DFT results

BaAuInO4 in C2/c by DFT (r2SCAN) → volume 15.5 Å^3/atom